We ran r2SCAN+rVV10 on Fr₄HfS₄ (space group I-42m) and found that its Bader volume averaged over Fr sites is 44.5 Å^3, its Bader volume averaged over Hf sites is 13.9 Å^3 and its Bader volume averaged over S sites is 40.4 Å^3. When Sr(H2PO2)2 (space group C2/c) is calculated with r2SCAN+rVV10 shifted to the HSE06 gap, the long-wavelength limit of the optical refractive index n_∞ is 1.63, the electronic part of the relative permittivity (ε_el) is 2.67, the index of refraction n for 589 nm light is 1.65, the long-wavelength refractive-index anisotropy is 0.007, the optical anisotropy Δn (589 nm) is 0.007 and the Abbe number V_d is 58. We ran DFT (r2SCAN) on V₂FeCoP₂ (space group Pmc2₁) and found that its PDOS(E_F) of vanadium 3d orbitals per eV per atom of V is 0.53, its PDOS(E_F) of iron 3d orbitals per eV per atom of Fe is 0.36, its PDOS(E_F) of cobalt 3d orbitals per eV per atom of Co is 0.20 and its PDOS(E_F) of phosphorus 3p orbitals per eV per atom of P is 0.022. When NaMgPSO₃·9H₂O (space group P2₁) is calculated with r2SCAN+rVV10, the electric field gradient V_zz at Na is -1.07 ×10²¹ V/m², the η_Q(Na) is 0.81, the magnitude of C_Q(Na) is 2.68 MHz, the maximum sodium nuclear quadrupole resonance (NQR) frequency is 1.48 MHz, the electric field gradient V_zz at Mg is -0.25 ×10²¹ V/m² and the η_Q(Mg) is 0.81. We ran r2SCAN+rVV10 on PbI₂ (space group P6₃mc) and found that its conduction-band effective mass parallel to the ab plane is 0.27 m₀ and its effective electron mass in the c direction is 1.8 m₀. When Sr₂NiAs₂ (space group C2/m) is calculated with DFT (r2SCAN), the absorptive part ε_2 of the interband dielectric function averaged from 800 to 2500 nm is 7.9. When ScNb2Al (space group P4/mmm) is calculated with DFT (r2SCAN), the optical reflectivity R at 450 nm is 57 %, the optical reflectivity R at 550 nm is 55 %, the optical reflectivity R at 633 nm is 59 % and the optical reflectivity R at 650 nm is 59 %. When Y₆Ge₂SiTe₃ (space group C2/m) is calculated with r2SCAN+rVV10, the plasma frequency ω_p is 1.79 eV, the Fermi velocity v_F (rms) is 5.55 ×10⁵ m/s, the ρ·λ is 87.0 ×10⁻¹⁶ Ω m², the smallest principal plasma frequency is 1.65 eV, the maximum Drude plasma frequency is 1.88 eV and the best-axis ρλ is 80.0 ×10⁻¹⁶ Ω m².